DFT results

Formula, Symmetry, Method, Remark, Structural energy difference relative to the P3221 form [meV atom⁻¹]
stishovite (SiO2), P42/mnm, TPSS, doubtful: it includes the strain energy of another functional's geometry, 116.1